Computed values

* orthorhombic Ba5IrSb2 in Pnma, orthorhombic: r2SCAN+rVV10 occupation n_5p per Sb atom 4.9, centre of gravity of the occupied Sb 5p states with respect to the Fermi energy -1.76 eV
* La2RuOsP2O2 in P-4m2: DFT (r2SCAN) occupation n_5d per Os atom 7.2, centre of gravity of the occupied Os 5d states with respect to the Fermi energy -2.92 eV, occupation n_3p per P atom 3.4, centre of gravity of the occupied P 3p states with respect to the Fermi energy -4.33 eV, occupation n_2p per O atom 4.6, centre of gravity of the occupied O 2p states with respect to the Fermi energy -3.81 eV
* Mo2Rh2Pt5 in C2/m: DFT (r2SCAN) occupation n_4d per Mo atom 5.1, centre of gravity of the occupied Mo 4d states with respect to the Fermi energy -3.17 eV, occupation n_4d per Rh atom 8.2, centre of gravity of the occupied Rh 4d states with respect to the Fermi energy -2.78 eV, occupation n_5d per Pt atom 8.8, centre of gravity of the occupied Pt 5d states with respect to the Fermi energy -3.94 eV
* orthorhombic Li4AgAl in Immm, orthorhombic: DFT (r2SCAN) occupation n_4d per Ag atom 9.8, centre of gravity of the occupied Ag 4d states with respect to the Fermi energy -5.05 eV, occupation n_3p per Al atom 3.2, centre of gravity of the occupied Al 3p states with respect to the Fermi energy -1.54 eV
* 1T-tantalum(IV) selenide in P-3m1, trigonal: r2SCAN+rVV10 occupation n_5d per Ta atom 3.9, occupation n_4p per Se atom 4.3, centre of gravity of the occupied Se 4p states with respect to the Fermi energy -3.85 eV
* monoclinic Ti4Nb2In3N3 in C2/c, monoclinic: DFT (r2SCAN) occupation n_5p per In atom 2.2, centre of gravity of the occupied In 5p states with respect to the Fermi energy -3.42 eV, occupation n_2p per N atom 4.1, centre of gravity of the occupied N 2p states with respect to the Fermi energy -5.98 eV
* TiNb5Co6 in Immm: DFT (r2SCAN) occupation n_3d per Ti atom 2.9, centre of gravity of the occupied Ti 3d states with respect to the Fermi energy -2.05 eV, occupation n_4d per Nb atom 4.4, centre of gravity of the occupied Nb 4d states with respect to the Fermi energy -2.49 eV, occupation n_3d per Co atom 7.7, centre of gravity of the occupied Co 3d states with respect to the Fermi energy -2.67 eV
* monoclinic Y2Ru2Ga2C in C2/m, monoclinic: DFT (r2SCAN) occupation n_4d per Y atom 1.9, centre of gravity of the occupied Y 4d states with respect to the Fermi energy -2.48 eV, occupation n_4d per Ru atom 7.3, centre of gravity of the occupied Ru 4d states with respect to the Fermi energy -2.67 eV, occupation n_4s per Ga atom 1.1, centre of gravity of the occupied Ga 4s states with respect to the Fermi energy -6.79 eV
* Rb2PbI2F2 in I4/mmm: r2SCAN+rVV10 occupation n_4p per Rb atom 6.0, normalized first moment of the occupied Rb 4p projected density of states about the VBM -10.03 eV, occupation n_6s per Pb atom 1.9, normalized first moment of the occupied Pb 6s projected density of states about the VBM -6.20 eV, occupation n_6p per Pb atom 1.0, normalized first moment of the occupied Pb 6p projected density of states about the VBM -3.63 eV
* Cu2MnAl Heusler alloy in Fm-3m, cubic: DFT (r2SCAN) occupation n_3d per Cu atom 9.7, centre of gravity of the occupied Cu 3d states with respect to the Fermi energy -3.69 eV, occupation n_3d per Mn atom 5.6, centre of gravity of the occupied Mn 3d states with respect to the Fermi energy -3.09 eV, occupation n_3p per Al atom 3.0, centre of gravity of the occupied Al 3p states with respect to the Fermi energy -3.69 eV
* hexagonal Zr6FeAl2H10 in P-62c, hexagonal: DFT (r2SCAN) occupation n_4d per Zr atom 3.1, centre of gravity of the occupied Zr 4d states with respect to the Fermi energy -2.86 eV, occupation n_3d per Fe atom 6.9, centre of gravity of the occupied Fe 3d states with respect to the Fermi energy -2.14 eV, occupation n_3p per Al atom 2.3, centre of gravity of the occupied Al 3p states with respect to the Fermi energy -2.27 eV
* monoclinic In3Sn2Bi in P21/m, monoclinic: DFT (r2SCAN) occupation n_5p per Sn atom 2.4, centre of gravity of the occupied Sn 5p states with respect to the Fermi energy -2.89 eV, occupation n_6s per Bi atom 1.7, centre of gravity of the occupied Bi 6s states with respect to the Fermi energy -10.81 eV, occupation n_6p per Bi atom 3.1, centre of gravity of the occupied Bi 6p states with respect to the Fermi energy -2.77 eV